{"formula": "H3LiNi", "sg": "Pm-3m, cubic", "xc": "HSE06+SOC", "undoped conductivity over relaxation time (300 K) [×10¹⁸ per Ω m s]": 920, "undoped conductivity over relaxation time (600 K) [×10¹⁸ per Ω m s]": 920, "undoped conductivity over relaxation time (900 K) [×10¹⁸ per Ω m s]": 920}
{"formula": "CaCuScTe3", "sg": "P21/m, monoclinic", "xc": "r2SCAN+SOC", "remark": "The undoped crystal's own electrons and holes change the coefficient by 10 μV/K or more up to 10¹⁸ per cm³ at 300 K, up to 10¹⁹ at 600 K and up to 10²⁰ at 900 K, and the second set's often at heavier doping and lower temperature too. Those values, of which some even have their sign reversed, hang on the gap, and on giving electrons and holes the same relaxation time. r2SCAN usually makes a gap too narrow. HSE06 gives these bands a gap of 0.70 eV", "undoped conductivity over relaxation time (third, 300 K) [×10¹⁸ per Ω m s]": 0.0030, "undoped conductivity over relaxation time (third, 600 K) [×10¹⁸ per Ω m s]": 0.093, "undoped conductivity over relaxation time (third, 900 K) [×10¹⁸ per Ω m s]": 0.35}
{"formula": "P3RbZn4", "sg": "P4/mmm, tetragonal", "xc": "HSE06+SOC", "undoped conductivity over relaxation time (600 K) [×10¹⁸ per Ω m s]": 0.0010, "undoped conductivity over relaxation time (900 K) [×10¹⁸ per Ω m s]": 0.037}
{"formula": "Ba5O2Sb2", "sg": "P4/mmm, tetragonal", "xc": "HSE06+SOC", "undoped conductivity over relaxation time (600 K) [×10¹⁸ per Ω m s]": 0.0031, "undoped conductivity over relaxation time (900 K) [×10¹⁸ per Ω m s]": 0.053}
{"formula": "Ge-I", "xc": "HSE06+SOC", "undoped conductivity over relaxation time (600 K) [×10¹⁸ per Ω m s]": 0.010, "undoped conductivity over relaxation time (900 K) [×10¹⁸ per Ω m s]": 0.18}
{"formula": "B5Cu3Pt9", "sg": "P-62m, hexagonal", "xc": "r2SCAN+SOC", "remark": "The undoped crystal's own electrons and holes change the coefficient by 10 μV/K or more up to 10²¹ per cm³ at 300 K, up to 10²¹ at 600 K and up to 10²¹ at 900 K, and the second set's often at heavier doping and lower temperature too. Those values, of which some even have their sign reversed, hang on the overlap, and on giving electrons and holes the same relaxation time. r2SCAN can close a real gap. HSE06 gives these bands no gap", "undoped conductivity over relaxation time (300 K) [×10¹⁸ per Ω m s]": 170, "undoped conductivity over relaxation time (600 K) [×10¹⁸ per Ω m s]": 180, "undoped conductivity over relaxation time (900 K) [×10¹⁸ per Ω m s]": 180}
{"formula": "AgOTeY", "sg": "P4/nmm, tetragonal", "xc": "r2SCAN+SOC", "undoped conductivity over relaxation time (a, 900 K) [×10¹⁸ per Ω m s]": 0.00060, "undoped conductivity over relaxation time (c, 900 K) [×10¹⁸ per Ω m s]": 0.00038}
{"formula": "BaAu2SnS4", "sg": "I222", "xc": "HSE06+SOC", "undoped conductivity over relaxation time (a, 900 K) [×10¹⁸ per Ω m s]": 0.00037, "undoped conductivity over relaxation time (b, 900 K) [×10¹⁸ per Ω m s]": 0.00050, "undoped conductivity over relaxation time (c, 900 K) [×10¹⁸ per Ω m s]": 0.00039}